DFT results

With HSE06 on r²SCAN+rVV10 geometries, we obtain for polar orthorhombic HfO2 (space group Pca2_1) with 6.25% of the cations replaced by La and 3.12% of the anions replaced by F (zero pressure, single Hf30La2O62F2 SQS realization, uniform (no nucleation or domain walls) switching via Pbcm with through-plane O displacement past the cations) (remark: not checked against measurements) an activation barrier for ferroelectric switching of 193.3 meV per formula unit. With HSE06 on r²SCAN+rVV10 geometries, we obtain for HfO2:(Ga,Nb) in the polar Pca2₁ phase, on 12.5% and 12.5% of cation sites respectively (zero stress, single Hf24Ga4Nb4O64 SQS cell, homogeneous polarization switching with polar and spacer layers interchanged) (remark: not checked against measurements; may be too low, as this method's own top may lie elsewhere) an activation barrier for ferroelectric switching of 0.3 meV per formula unit. With DFT-LDA, we obtain for HfO2:(La,Nb) in the polar Pca2₁ phase, on 6.25% and 6.25% of cation sites respectively (fully relaxed, one Hf28La2Nb2O64 SQS, uniform switching through the tetragonal P4_2/nmc structure) (remark: not checked against measurements; the tetragonal structure is distorted) an activation barrier for ferroelectric switching of 48.8 meV per formula unit, an energy of the switched state referenced to the as-built state, dopants staying on the same sites of -5.5 meV per formula unit and a P_s along c (ΔP/2) of 54.9 μC/cm2. Calculations on polar orthorhombic Hf0.5Zr0.5O2 with Ce substituting for 25% of the cations (fully relaxed, one Hf12Zr12Ce8O64 SQS, uniform switching through the tetragonal P4_2/nmc structure) with HSE06 on r²SCAN+rVV10 geometries (remark: not checked against measurements) yield an activation barrier for ferroelectric switching of 15.8 meV per formula unit. Calculations on polar orthorhombic HfO2 with Sn substituting for 12.5% of the cations (zero pressure, single Hf28Sn4O64 SQS realization, uniform (no nucleation or domain walls) switching via Pbcm with through-plane O displacement past the cations) with r2SCAN meta-GGA (remark: not checked against measurements) yield an activation barrier for ferroelectric switching of 179.8 meV per formula unit, an energy of the switched state referenced to the as-built state, dopants staying on the same sites of 0.3 meV per formula unit and a P_s along c (ΔP/2) of 73.8 μC/cm2. With HSE06 on r²SCAN+rVV10 geometries, we obtain for wurtzite AlN with In on 8.33% of the cation sites ((0001) film at -1% biaxial strain, one quasi-random Al44In4N48 cell, lowest unconstrained path found for polarization reversal in 48 formula units) (remark: not checked against measurements) an activation barrier for ferroelectric switching of 93.2 meV per formula unit. Calculations on polar orthorhombic (Pca21) HfO2 with La on 6.25% of the cation sites, Al on 6.25% of the cation sites and compensating vacancies on 3.12% of the O sites (stress-free, one quasi-random Hf28La2Al2O62 cell, uniform polarization reversal with the polar and spacer layers swapping roles) with r²SCAN+rVV10 (remark: not checked against measurements; the polar phase is strongly distorted; includes an atom's hop to another site) yield an activation barrier for ferroelectric switching of 25.1 meV per formula unit, an energy of the switched state referenced to the as-built state, dopants staying on the same sites of 4.2 meV per formula unit and a P_s along c (ΔP/2) of 42.4 μC/cm2. With DFT (PBEsol), we obtain for polar orthorhombic Hf0.5Zr0.5O2 with Te substituting for 6.25% of the cations (zero stress, single Hf15Zr15Te2O64 SQS cell, homogeneous polarization switching with polar and spacer layers interchanged) (remark: not checked against measurements; another path to the same state is lower) an activation barrier for ferroelectric switching of 95.4 meV per formula unit. Calculations on wurtzite GaN doped with 4.17% Nd on the cation sites (cell relaxed to zero stress, single Ga46Nd2N48 SQS, lowest-energy polarization inversion path found with no imposed uniformity, 48 f.u.) with r²SCAN+rVV10 (remark: not checked against measurements) yield an activation barrier for ferroelectric switching of 109.9 meV per formula unit. With DFT-LDA, we obtain for polar orthorhombic (Pca21) Hf0.5Zr0.5O2 with Y on 6.25% of the cation sites, Ce on 3.12% of the cation sites and compensating vacancies on 1.56% of the O sites (stress-free, one quasi-random Zr15Hf14Y2CeO63 cell, lowest unconstrained path found for polarization reversal in 32 formula units) (remark: not checked against measurements) an activation barrier for ferroelectric switching of 31.0 meV per formula unit. Calculations on polar orthorhombic (Pca21) ZrO2 with Ti on 6.25% of the cation sites ((111) film at -3% biaxial strain, one quasi-random Zr30Ti2O64 cell, uniform polarization reversal with the polar and spacer layers swapping roles) with r2SCAN meta-GGA (remark: not checked against measurements) yield an activation barrier for ferroelectric switching of 17.6 meV per formula unit, an energy of the switched state referenced to the as-built state, dopants staying on the same sites of 0.0 meV per formula unit and a P_s along c (ΔP/2) of 59.1 μC/cm2. Calculations on HfO2:(Lu,Ta) in the polar Pca2₁ phase, on 3.12% and 3.12% of cation sites respectively (zero pressure, single Hf30LuTaO64 SQS realization, uniform (no nucleation or domain walls) switching via Pbcm with through-plane O displacement past the cations) with HSE06 on r²SCAN+rVV10 geometries (remark: not checked against measurements) yield an activation barrier for ferroelectric switching of 196.4 meV per formula unit.